Calculated properties

Crystal & Symmetry & System & Functional & Remark & Result \\
\hline
Rh-Pd-Sn compound Rh$_2$PdSn & I4/mmm, #139 & (100) surface, 6.1 Å thick & r²SCAN & - & density of states within about 0.2 eV of the Fermi level 1.225 states/eV per atom \\
NbMo$_3$Se$_6$Te$_2$ & P1, #1 & $\mathrm{Br_{Te}}$ (next to 1 Mo and 2 Nb), on 1 of 4 sublattice sites & HSE06+D3(BJ) & doubtful: it includes the strain energy of another functional's geometry & substitution energy -1.3 eV \\
Au-Cu-Zn compound AuCu$_2$Zn & Pmm2, #25 & (110) surface, 10.8 Å thick & HSE12s & - & density of states within about 0.2 eV of the Fermi level 0.279 states/eV per atom \\
zirconium aluminum gallium nitride (Zr$_6$AlGa$_2$N$_3$) & C2/m, #12 & - & r²SCAN & - & energy of formation -1.2 eV per atom \\
Heusler HfPd$_2$Al & - & - & MGGAC & - & density of states within about 0.2 eV of the Fermi level 0.572 states/eV per atom; mean Fermi velocity 4.620 10⁵ m/s \\
ST12 germanium & - & $\mathrm{Au_{Ge}}$ (site 1 of 2), on 1 of 48 sublattice sites & HSE & doubtful: it includes the strain energy of another functional's geometry & substitution energy 1.4 eV \\
ZrPtSe$_2$Te$_2$ & Cm, #8 & 2D sheet, 1 monolayer & HSE06+D3(BJ) & - & calculated smallest direct gap 1.176 eV \\
Hf$_3$Nb$_4$C$_2$N$_5$ & Cm, #8 & neutral $\mathrm{V_{Hf}}$ (site 2 of 3), relative to the pure elements, supercell of 42 atoms & r2SCAN+SOC & doubtful: it includes the strain energy of another functional's geometry & defect formation energy 3.0 eV \\
SrCaZn2Sn2 & P3m1 & - & r²SCAN & doubtful: it relaxed to a cell whose proportions differ from the given one's by over 8% & elastic constant C33 49.81 GPa; elastic constant C44 30.98 GPa; Poisson's ratio (Hill average) 0.191; longitudinal speed of sound in a polycrystal 4.187 km/s; transverse speed of sound in a polycrystal 2.588 km/s; elastic Debye temperature 284.8 K \\
Mg3Y3PtGa2 & P31m & neutral Y vacancy, 27-atom cell & r²SCAN & - & mean outward shift of the defect site's first shell of neighbours -0.024 Å; largest shift of a host atom 0.276 Å \\
Ti$_4$MoWSe$_2$Te$_{10}$ & Cm, #8 & - & r2SCAN+rVV10 & - & volume 26 Å³ per atom \\
vanadium dioxide (VO$_2$) & Pbca, #61 & - & WC & - & net moment 0.3 μB per atom \\
La-Rh-Sn compound La$_2$RhSn$_4$ & Amm2, #38 & - & GGA-PBEsol & - & energy of formation -0.8 eV per atom \\
cadmium chloride (CdCl$_2$) & R$\bar{3}$m, #166 & 2D sheet, layer count 2 & PBEsol+D3(BJ) & - & electron affinity 4.3 eV \\
CrAu6In & P4/mmm & neutral Au-on-In antisite, 32-atom cell, from the pure elements & r²SCAN & not the ground state & defect formation energy 0.4 eV \\
Au-Ag-In compound Au$_8$Ag$_3$In$_2$ & Cmmm, #65 & (110) surface, 14.0 Å thick & HSE & - & calculated band gap 0.0 eV \\
Pt-Pd-Ga compound Pt$_{12}$Pd$_3$Ga & P4/mmm, #123 & neutral $\mathrm{V_{Pd}}$ (site 2 of 2), relative to the pure elements, supercell of 32 atoms & PET-MAD-S 1.6 (machine-learned potential) & - & defect formation energy 0.9 eV \\
SnGeTe$_2$ & C2, #5 & $\mathrm{Tl_{Sn}}$ (site 2 of 3), on 1 of 9 sublattice sites & HSE & doubtful: it includes the strain energy of another functional's geometry & substitution energy 0.1 eV \\
Hf$_2$S$_2$SeTe & P1, #1 & neutral $\mathrm{V_{Se}}$ (site 2 of 2), simulation box of 24 atoms & optB88-vdW & - & density of states within about 0.4 eV of the Fermi level 0.356 states/eV per atom \\
Ta$_4$B$_3$Sn & P6$_3$/mmc, #194 & neutral $\mathrm{V_{B}}$ (site 1 of 2), relative to the pure elements, supercell of 48 atoms & GGA-PBEsol & - & defect formation energy 1.8 eV \\
Ag$_3$SbS$_2$Se$_2$ & C2, #5 & - & r2SCANh & - & calculated gap between filled and empty levels 0.821 eV \\
HfNb2Mo3 & P4/mmm & Ta substituting for Nb, 1 in 8 & r²SCAN & - & substitution energy -0.1 eV \\
Mo-Cr compound Mo$_5$Cr$_4$ & I4/mmm, #139 & neutral $\mathrm{V_{Cr}}$, 27-atom supercell, Cr-rich conditions & OFR2 & doubtful: it includes the strain energy of another functional's geometry & defect formation energy 2.8 eV \\
yttrium bismuth sulfide (Y$_5$Bi$_4$S) & I4/m, #87 & (001) surface, 9.2 Å thick & GGA-PBEsol & - & surface energy 0.5 J/m² \\
Fr2AlSb2 & C2/c & neutral Al vacancy, 30-atom cell & HSE & - & density of states within about 0.4 eV of the Fermi level 0.450 states/eV per atom \\
titanium manganese telluride (TiMnTe$_4$) & P$\bar{3}$m1, #164 & $\mathrm{Sn_{Ti}}$, on 1 of 4 sublattice sites & r²SCAN & - & density of states within about 0.4 eV of the Fermi level 0.437 states/eV per atom; spin polarisation near the Fermi level 32.94 %; largest spin moment on one atom 3.711 μB \\
Zr-Mo-In compound Zr$_4$MoIn$_3$ & P4/mmm, #123 & - & WC & - & density of states within about 0.4 eV of the Fermi level 0.665 states/eV per atom \\
CsBi2F7 & Cmmm & - & HSE & - & energy of formation -2.6 eV per atom \\
Fe-Pt-Ni compound Fe$_2$PtNi$_4$ & Cm, #8 & (010) surface, 5.1 Å thick & HSE & doubtful: it includes the strain energy of another functional's geometry & surface energy 2.0 J/m² \\
zinc tungstate (ZnWO$_4$) & P2$_1$/c, #14 & (001) surface, 5.1 Å thick & r2SCAN+rVV10 & - & ionization potential 7.5 eV \\
Mn-Pt-Al compound MnPt$_2$Al & P4/mmm, #123 & (110) surface, 8.0 Å thick & PBEsol+SOC & not the ground state & net moment 1.0 μB per atom \\
LiAg3Cl4 & I-42m & (100) surface, 5.8 Å film & GGA-PBEsol & - & calculated smallest direct gap 2.543 eV \\